Computed values

## 8-formula-unit perovskite CaTiO3 cell containing 1 Mg and 2 Ta in place of Ti atoms, lowest arrangement found, stress-free, space group P1, pseudocubic axes a ≤ b ≤ c, single domain at 0 K and fixed strain
r2SCAN+rVV10 with PBEsol's Born charges and ε∞ results
remark: this method missed its lab check; seems to include a switch that may be irreversible; the cell is polar, so this may be a frozen ferroelectric's response; r2SCAN+rVV10 overestimates undoped CaTiO3's permittivity
permittivity between fields of ±1 MV/cm (along b): 122
polarization induced by 1 MV/cm (along b, in the stiffer sense): 8.74 μC/cm²
energy density stored at 1 MV/cm (along b, in the stiffer sense): 3.78 J/cm³
polarization induced by 1 MV/cm (along b, in the softer sense): 12.69 μC/cm²
energy density stored at 1 MV/cm (along b, in the softer sense): 3.93 J/cm³

## NH2-functionalized α-cristobalite SiO2(101) with 4.9 groups/nm², reaction N-H* + AlMe2(OiPr) → N-AlMe(OiPr)* + CH4 (first ligand exchange), 1.63 nm² cell
RPBE//r2SCAN+rVV10 results
remark: r2SCAN+rVV10 missed its lab check on barriers; the surface is metastable, as it has a lower form
activation barrier (from the adsorbed state): 1.48 eV
transition-state energy (relative to the separated reactants): 1.01 eV
reverse barrier (from the adsorbed products): 2.22 eV

## rhombohedral germanium telluride, C at an interstitial site (C_i), with the pure elements as reservoirs
HSE06 results
remark: a lower state may be missing; not checked against measurements
formation energy with Fermi level in mid gap: 2.98 eV
most stable charge with Fermi level in mid gap: -2 e
formation energy with Fermi level at valence band top (charge -2): 3.69 eV

## aqueous conversion of [Ba(C2H4NO2)(H2O)8]⁺ (distorted tricapped trigonal prismatic, singlet, ligand bound by 1 carboxyl O) to [Ba(C2H4NO2)(H2O)9]⁺ (bicapped square antiprismatic, singlet, ligand bound by 1 carboxyl O), balanced by liquid water; ligand, in any protonation state: glycinate
ωB97M-V/SMD//B3LYP-D4 with no outer waters results
remark: not checked against measurements
standard Gibbs energy change at 25 °C: 23.7 kJ/mol

## AlH–N(CH3)3 bond cleavage in adsorbed AlH(N(CH3)3), leaving AlH* and N(CH3)3*, on the Al/Sc-terminated (111) surface of Al3Sc
optB88-vdW//rev-vdW-DF2 results
remark: this method puts whole depositions too far uphill
reaction energy (each species adsorbed separately): -0.02 eV

## BH3 adsorbate on Ru(0001)
rev-vdW-DF2 results
zero-point energy change on adsorption: 0.04 eV
net Bader charge on the adsorbate: -0.28 e
work function change on adsorption (one adsorbate per 1.02 nm²): -0.19 eV
highest harmonic wavenumber of the adsorbate: 1837 cm-1

## pre-reaction complex of the gas-phase ligand exchange WF6 + SiH3N(CH3)2 → W(N(CH3)2)F5 + SiH3F, singlet
r2SCAN-D4//ωB97X-D3(BJ) results
remark: not checked against measurements
enthalpy at 298 K relative to the separated reactants: -23.0 kJ/mol

## m-hafnium oxide, Te atom occupying an O lattice site (Te_O), in its lowest form at each charge
HSE06 results
remark: not checked against measurements
change in formation energy at a hydrostatic volume change of -1.5% (charge 0): 253 meV
change in formation energy at a hydrostatic volume change of +1.5% (charge 0): -277 meV
change in formation energy at -2% biaxial strain in the (001) plane (charge 0): 993 meV
change in formation energy at +2% biaxial strain in the (001) plane (charge 0): -953 meV
change in formation energy at -1% strain under uniaxial stress along [100] (charge 0): 76 meV
change in formation energy at +1% strain under uniaxial stress along [100] (charge 0): -93 meV

## interstitial H in amorphous In-Zn oxide (In:Zn = 1:5), charge -1, with H bonded to Zn at 1.66 Å, Zn at 1.68 Å, and 2.60 Å from the nearest O
r2SCAN results
remark: a learned potential made the glass; this method's wavenumbers just missed their lab check
highest harmonic wavenumber of H: 1517 cm-1
Bader charge of H: -0.41 e

## pristine α-Al2O3(0001), C atom (in C2H5; bonded to 2 H and C, and to Al of the surface; one of 2 alike) of reacted AlEt3 (split into C2H5Al (on O) and 2 × C2H5 (on Al)), coverage 0.73 per nm²
PBEsol ΔSCF on r2SCAN+rVV10 geometries results
remark: its lab check passed, but had no case like this; other products may be lower
core-level C 1s binding energy (from the vacuum level of the adsorbate-free surface, calibrated to one measured line): 287.75 eV

## the aqueous cleavage of the Ge-O bond of Ge(OH)2F-OSiH3 (a cluster model of SiGe's oxide) by HF2⁻, 3 further explicit waters, etchant at 1 mol/L, associative path
ωB97M-V/SMD//B3LYP-D4 results
remark: this method missed its lab check
Gibbs energy of the reactant complex relative to the separated reactants (25 °C): 9.1 kJ/mol
Gibbs energy of the first transition state relative to the separated reactants (Ge-F forms, 25 °C): 14.2 kJ/mol
Gibbs energy of the first intermediate relative to the separated reactants (adduct, 25 °C): -17.9 kJ/mol
Gibbs energy of the second transition state relative to the separated reactants (Ge-F forms and H transfer, 25 °C): 13.1 kJ/mol
Gibbs energy of the second intermediate relative to the separated reactants (adduct, 25 °C): -0.7 kJ/mol
Gibbs energy of the third intermediate relative to the separated reactants (adduct, 25 °C): -12.3 kJ/mol

## amorphous oxide with a metal composition of In:Ga:Zn = 10:1:1, O atom (bonded to 4 In; to 3 In without the defect; 3.73 Å from the defect) at an O vacancy (charge 0; the missing O was bonded to 3 In; nearest metals In at 1.8 Å, In at 1.8 Å, In at 3.0 Å, In at 3.2 Å and In at 3.5 Å)
r2SCAN results
remark: not checked against measurements; a learned potential made the glass; with the core hole its sign may differ
initial-state O 1s binding-energy shift (relative to its element's mean in the defect-free film): -0.18 eV
initial-state O 1s binding-energy shift (relative to the same atom without the defect): -0.10 eV

## self-trapped holes (a peroxide at charge +2) in amorphous In-Ga-Zn oxide (In:Ga:Zn = 3:1:2), mean over sites at the top of the valence band
HSE06 (relaxed in HSE06) results
remark: a learned potential made the glass; not checked against measurements, and a related check on crystals missed
transition level below conduction band (+2/0): 1.29 eV
transition level below conduction band (+2/+1): 1.06 eV
transition level below conduction band (+1/0): 1.61 eV
transition level above valence band (+2/0): 0.92 eV
transition level above valence band (+2/+1): 1.16 eV
transition level above valence band (+1/0): 0.63 eV

## bulk HfF4 [C2/c], etch reaction HfF4(s) + CH3CN(g) → HfF4(CH3CN)(g)
rev-vdW-DF2//r2SCAN+rVV10 results
remark: only r2SCAN+rVV10 has a lab check's verdict
overall reaction energy per atom removed: 1.23 eV

## Pbcn-phase ZrO2 with In and Ta substituting 12.5% and 12.5% of the cations, respectively, stress-free, one quasi-random Zr24In4Ta4O64 cell
PBEsol results
remark: not checked against measurements
shortest edge of the pseudocubic cell: 4.951 Å
middle edge of the pseudocubic cell: 5.195 Å
longest edge of the pseudocubic cell: 5.696 Å

## rutile TiO2 supercell (8 formula units) with 1 Ga and 1 V substituting for Ti atoms, lowest arrangement found, stress-free, space group P1, the ideal rutile cell's axes a ≤ b
LDA results
remark: the same calculation in r2SCAN+rVV10 missed its lab check; the cell is polar, so this may be a frozen ferroelectric's response; undoped rutile TiO2 comes out much too soft
soft-mode frequency along a: 84 cm-1
soft-mode frequency along b: 84 cm-1
soft-mode frequency along c: 199 cm-1
soft-mode share of the ionic permittivity along a: 0.13
soft-mode share of the ionic permittivity along b: 0.24
soft-mode share of the ionic permittivity along c: 0.41

## SiH2SiH2* on Si-terminated t-MoSi2(112)
rev-vdW-DF2 results
remark: some starts fell apart, so it may be short-lived
net Bader charge on the adsorbate: 0.07 e
work function change on adsorption (one adsorbate per 1.24 nm²): 0.10 eV
highest harmonic wavenumber of the adsorbate: 2120 cm-1

## Si(100)-(2×1), with one Cl on each dimer atom, one impact of a neutral 50 eV Ar atom, incident at 55° from the normal, on a line that passes 1.76 Å from Cl 1.9 Å above the top and 0.50 Å from Cl 1.9 Å above the top, slab at 0 K, at the moment of the greatest force on the projectile
RPBE on r2SCAN geometries results
remark: not checked against measurements; one trajectory, not a mean
potential energy (relative to the slab at rest and the projectile far away): 21.77 eV

## hexagonal boron nitride, H–H defect pair (H_i–H_i), at the measured lattice, charge -1, spin 1/2, about C2h symmetry, nucleus: B with 1 H at 1.41 Å and 3 N at 1.49 to 1.50 Å, 1.41 Å from the atom with the most spin, mean of 2 alike
HSE06 results
remark: this charge is never the stable one
quadrupole coupling eQVzz/h of ¹¹B: 1.48 MHz
field-gradient asymmetry η: 0.01
net spin on the atom (in its Voronoi cell): 0.119 electrons
net s spin on the atom (in its PAW sphere): 0.015 electrons
net p spin on the atom (in its PAW sphere): 0.113 electrons

## polar o-HfO2 with 6.25% of the cations replaced by Ce, (001) film at +1% biaxial strain, one quasi-random Hf30Ce2O64 cell, single domain, axis 1 the long one and 3 along the polarization as counted from fluorite
LDA results
remark: not checked against measurements
piezoelectric constant e33: -1.82 C/m²
piezoelectric constant e31: -1.62 C/m²
piezoelectric constant e32: -1.44 C/m²
piezoelectric constant e15: -0.24 C/m²
piezoelectric constant e24: 0.64 C/m²

## electron-impact ion-pair formation of Bi⁺ and H⁻ from gas-phase BiH
ωB97M-V//ωB97X-D3(BJ) results
remark: not checked against measurements; an atom's spin-orbit lowering may be too small
thermochemical threshold energy at 0 K: 8.69 eV

## AuAl [P21/m], Al on Au's site paired with interstitial Au, lowest such form found, cell with β = 92°
RPBE + dilute-defect thermodynamics with r2SCAN vibrations results
remark: not checked against measurements
log10 of the equilibrium concentration per lattice site at 400 °C (stoichiometric crystal): -11.6
log10 of the equilibrium concentration per lattice site at 400 °C (0.2 at.% excess Al): -10.3
log10 of the equilibrium concentration per lattice site at 400 °C (0.2 at.% excess Au): -13.6

## amorphous In-Ga oxide (In:Ga = 1:5), O atom (bonded to 3 Ga; to 1 In and 3 Ga without the defect; 3.47 Å from the defect) at interstitial H (charge +1; as a hydroxyl; nearest metals Ga at 2.3 Å, Ga at 2.4 Å, Ga at 2.5 Å, Ga at 2.8 Å and Ga at 3.4 Å)
HSE06 on r2SCAN geometries results
remark: such values missed their lab check; a learned potential made the glass; includes a lasting rearrangement of the glass; the sign means little, as η is near 1
quadrupole coupling C_Q of ¹⁷O: 2.26 MHz

## isolated neutral Rh–Lu atom pair, lowest electronic state found, relative to the separate atoms
scalar-relativistic Hartree-Fock results
remark: not checked against measurements
interaction energy (0.8 Å apart): 611.3 eV
interaction energy (0.9 Å apart): 358.5 eV
interaction energy (1 Å apart): 213.6 eV
interaction energy (1.1 Å apart): 129.4 eV
interaction energy (1.2 Å apart): 79.01 eV
interaction energy (1.3 Å apart): 48.13 eV

## amorphous oxide with a metal composition of In:Ga:Zn = 1:4:1, Ga atom (bonded to 5 O; 3.64 Å from the defect) at interstitial H (charge -1; as H on metal; nearest metals Zn at 1.6 Å, Ga at 1.8 Å, Ga at 2.7 Å, Ga at 3.4 Å and Ga at 3.4 Å)
r2SCAN results
remark: not checked against measurements; a learned potential made the glass; usually not the lowest form at this charge; without the cell's charged background, about 0.2 eV higher per unit of positive charge; with the core hole its sign may differ
initial-state Ga 1s binding-energy shift (relative to its element's mean in the defect-free film): 0.14 eV
initial-state Ga 1s binding-energy shift (relative to the same atom without the defect): -0.10 eV

## InGaZnO4 in a low-density amorphous state at 5.24 g/cm³, Zn atom (bonded to 4 O; 3.14 Å from the defect) at an O vacancy holding one H (charge -1; as H on metal; the missing O was bonded to 2 In and 2 Zn; nearest metals In at 1.7 Å, Zn at 1.8 Å, In at 2.1 Å, Zn at 2.3 Å and Ga at 3.4 Å)
LAK on r2SCAN geometries results
remark: such values missed their lab check; a learned potential made the glass; it may ionize in a larger cell; metals trap two of the electrons, and in HSE06 such forms are almost never as stable as charge +1
quadrupole coupling C_Q of ⁶⁷Zn: -24.0 MHz

## MoO2Br2* dissociation to MoO2Br* + Br* on B/Mo(110) with 23.2 B atoms/nm², 1.12 nm² cell
harmonic transition-state theory on RPBE//rev-vdW-DF2 results
remark: may be too fast, as any rise to the separated fragments isn't counted; the reactant is unbound in this method, so this means little
log10 of the forward rate constant in s⁻¹ (200 °C): 7.5
log10 of the forward rate constant in s⁻¹ (300 °C): 8.3
log10 of the forward rate constant in s⁻¹ (400 °C): 8.9

## vacancy-compensated Er-doped Pca2₁ Hf0.5Zr0.5O2, Er on 6.25% of cation sites and vacancies on 1.56% of O sites, stress-free, one quasi-random Hf15Zr15Er2O63 cell, lowest unconstrained path found for polarization reversal in 32 formula units
PBEsol results
remark: not checked against measurements
switching barrier: 38.4 meV per formula unit

## a-Si3N4 with an areal density of 4.3 per nm² for NH2 and 4.3 per nm² for NH, reaction [C11H19O2]* + MoCl5 → Cl* + [C11H19O2]MoCl4 at a full inhibitor layer of 2,2,6,6-tetramethyl-3,5-heptanedione (enol) (bound by Hthd + NH2* → C11H19O2* + NH3; 1.7 per nm²), less one molecule per cell,, 1.16 nm² cell
r2SCAN+rVV10 results
remark: not checked against measurements; its edge-sharing tetrahedra may be unusually reactive; its electronic state is in doubt; one patch of a glass that a learned potential made; the reference layer relaxed to a lower form; the slab has a lower form
reaction energy (from the separated reactants to the adsorbed products): -0.36 eV

## GaN(0001):H, reaction GaCl3(g) + H* → GaCl2* + HCl(g) (exchange with a surface group; the molecule's Cl atom bonds to the surface group's H atom, and the rest of the molecule stays on the surface) at a surface Ga atom, H on three top atoms in four, 1.05 nm² cell
ωB97M-V//r2SCAN+rVV10 results
remark: not checked against measurements
adsorption energy before reaction (negative if bound): -1.63 eV
reaction energy (from the separated reactants to the separated products): -0.95 eV
reaction energy (from the separated reactants to the adsorbed products, before desorption): -1.13 eV
desorption energy of the gaseous product: 0.18 eV

## gaseous diethoxy(methyl)silane (SiHMe(OEt)2), C atom (bonded to 3 H and Si), isolated molecule
r2SCAN+rVV10 results
bond length C-H: 1.09 Å
bond length C-Si: 1.85 Å

## aqueous [Hf(OH)5(H2O)]⁻, octahedral, singlet
B3LYP-D4/C-PCM with no outer waters results
highest harmonic wavenumber: 3857 cm-1